{"compound": "TiWVC3", "space_group": "P3m1", "method": "SevenNet-l3i5 (machine-learned potential)", "shear modulus (Hill average) [GPa]": 135.8, "Young's modulus (Hill average) [GPa]": 356.7, "elastic constant C11 [GPa]": 489.1, "elastic constant C12 [GPa]": 219.0, "elastic constant C13 [GPa]": 246.8, "elastic constant C33 [GPa]": 464.4}
{"compound": "Rh2Ga2Sn", "space_group": "P-3m1", "method": "PET-OMat-S (machine-learned potential)", "shear modulus (Hill average) [GPa]": 26.90, "Young's modulus (Hill average) [GPa]": 75.04, "elastic constant C11 [GPa]": 167.5, "elastic constant C12 [GPa]": 82.27, "elastic constant C13 [GPa]": 89.84, "elastic constant C33 [GPa]": 220.5}
{"compound": "Ta4Cu3AgAl4", "space_group": "P2/m", "method": "MACE-MPA-0 (machine-learned potential)", "shear modulus (Hill average) [GPa]": 96.50, "Young's modulus (Hill average) [GPa]": 246.8, "highest zone-centre vibration of the computed cell [cm⁻¹]": 441.2, "energy of mixing from TaCuAl and TaAgAl in the Imma structure [meV/atom]": 6.686, "Poisson's ratio (Hill average)": 0.279, "longitudinal speed of sound in a polycrystal [km/s]": 5.477}
{"compound": "SeAs2O6F2", "space_group": "P-3", "method": "SevenNet-l3i5+D3(BJ) (machine-learned potential)", "shear modulus (Hill average) [GPa]": 18.60, "Young's modulus (Hill average) [GPa]": 45.31, "elastic constant C11 [GPa]": 69.95, "elastic constant C12 [GPa]": 15.46, "elastic constant C13 [GPa]": 13.73, "elastic constant C33 [GPa]": 31.90}
{"compound": "NiAg3In2", "space_group": "P-3m1", "method": "PET-OMat-S (machine-learned potential)", "shear modulus (Hill average) [GPa]": 15.42, "Young's modulus (Hill average) [GPa]": 43.76, "elastic constant C11 [GPa]": 136.5, "elastic constant C12 [GPa]": 84.41, "elastic constant C13 [GPa]": 57.94, "elastic constant C33 [GPa]": 135.3}
{"compound": "Lu2C3N6", "space_group": "C2/m", "method": "DFT-r2SCAN", "shear modulus (Hill average) [GPa]": 51.34, "Young's modulus (Hill average) [GPa]": 134.7, "Poisson's ratio (Hill average)": 0.312, "longitudinal speed of sound in a polycrystal [km/s]": 5.662, "transverse speed of sound in a polycrystal [km/s]": 2.958}
{"compound": "HfTiMnPd", "space_group": "P4mm", "method": "MACE-MPA-0 (machine-learned potential)", "shear modulus (Hill average) [GPa]": 38.26, "Young's modulus (Hill average) [GPa]": 103.6, "elastic constant C11 [GPa]": 232.1, "elastic constant C12 [GPa]": 68.95, "elastic constant C13 [GPa]": 110.4, "elastic constant C33 [GPa]": 108.0}
{"compound": "CsRbS", "space_group": "F-43m", "method": "PET-MAD-S 1.6 (machine-learned potential)", "shear modulus (Hill average) [GPa]": 6.14, "Young's modulus (Hill average) [GPa]": 16.36, "elastic constant C11 [GPa]": 28.84, "elastic constant C12 [GPa]": 9.90, "elastic constant C44 [GPa]": 4.56, "Poisson's ratio (Hill average)": 0.332}
{"compound": "Cd3Hg2S4Se", "space_group": "R3m", "method": "DFT-PBEsol", "shear modulus (Hill average) [GPa]": 16.31, "Young's modulus (Hill average) [GPa]": 44.80, "elastic constant C11 [GPa]": 86.54, "elastic constant C12 [GPa]": 47.86, "elastic constant C13 [GPa]": 42.15, "elastic constant C33 [GPa]": 91.73}
{"compound": "Ga2S2Se", "space_group": "Imm2", "method": "DFT-r2SCAN", "shear modulus (Hill average) [GPa]": 20.90, "Young's modulus (Hill average) [GPa]": 52.67, "Poisson's ratio (Hill average)": 0.260, "longitudinal speed of sound in a polycrystal [km/s]": 3.963, "transverse speed of sound in a polycrystal [km/s]": 2.258}
{"compound": "Cs3ClBr2", "space_group": "P-3m1", "method": "MACE-MPA-0 (machine-learned potential)", "shear modulus (Hill average) [GPa]": 4.85, "Young's modulus (Hill average) [GPa]": 12.72, "elastic constant C11 [GPa]": 17.66, "elastic constant C12 [GPa]": 7.37, "elastic constant C13 [GPa]": 9.05, "elastic constant C33 [GPa]": 15.13}
{"compound": "Al4NP2As", "space_group": "R3m", "method": "DFT-PBEsol", "shear modulus (Hill average) [GPa]": 37.64, "Young's modulus (Hill average) [GPa]": 99.42, "elastic constant C11 [GPa]": 136.5, "elastic constant C12 [GPa]": 73.57, "elastic constant C13 [GPa]": 54.38, "elastic constant C33 [GPa]": 197.6}
{"compound": "Sc2SnSe3S", "space_group": "Cm", "method": "PET-OMat-S (machine-learned potential)", "shear modulus (Hill average) [GPa]": 22.46, "Young's modulus (Hill average) [GPa]": 57.63, "highest zone-centre vibration of the computed cell [cm⁻¹]": 297.6, "energy of mixing from Sc2SnSe4 and Sc2SnS4 in the C2/m structure [meV/atom]": -3.814, "Poisson's ratio (Hill average)": 0.283, "longitudinal speed of sound in a polycrystal [km/s]": 4.149}
{"compound": "HfTa2W3C6", "space_group": "P4mm", "method": "PET-MAD-S 1.6 (machine-learned potential)", "shear modulus (Hill average) [GPa]": 158.9, "Young's modulus (Hill average) [GPa]": 404.4, "elastic constant C11 [GPa]": 489.5, "elastic constant C12 [GPa]": 278.3, "elastic constant C13 [GPa]": 122.2, "elastic constant C33 [GPa]": 638.7}
{"compound": "MgCeCo2P2", "space_group": "P-3m1", "method": "SevenNet-l3i5 (machine-learned potential)", "shear modulus (Hill average) [GPa]": 53.58, "Young's modulus (Hill average) [GPa]": 141.5, "elastic constant C11 [GPa]": 223.1, "elastic constant C12 [GPa]": 104.4, "elastic constant C13 [GPa]": 88.99, "elastic constant C33 [GPa]": 181.6}
{"compound": "ordered Ta0.8Nb0.2W", "space_group": "P4/mmm", "method": "PET-OMAD-S (machine-learned potential)", "shear modulus (Hill average) [GPa]": 59.76, "Young's modulus (Hill average) [GPa]": 164.9, "elastic constant C11 [GPa]": 307.6, "elastic constant C12 [GPa]": 190.0, "elastic constant C13 [GPa]": 189.9, "elastic constant C33 [GPa]": 309.2}